Computed values

a Si dangling bond (backed by two Si and one O) with As in place of the Si near the interface of HfO2 on Si(001), 0.5 Å into the Si from interface 1, the upper (001) face of Si against HfO2
functional: r2SCAN
remark: one site in one model; not checked against measurements
passivation reaction energy (negative if exothermic) exchanging atoms with grey As and Si (Fermi level at mid-gap of Si): -0.10 eV